Simulation summary

Calculations on an O atom (bonded to 1 Ga and 3 Zn; 3.27 Å from the defect) at interstitial H (charge +1; as a hydroxyl; nearest metals Ga at 2.4 Å, Ga at 2.6 Å, Zn at 2.7 Å, Zn at 2.9 Å and In at 3.2 Å) in low-density a-InGaZnO$_4$ (ρ = 4.75 g/cm³) with r²SCAN (remark: such values missed their lab check; a learned potential made the glass) yield an oxygen-17 quadrupolar coupling C_Q of -2.15 MHz and an electric field gradient asymmetry parameter of 0.44.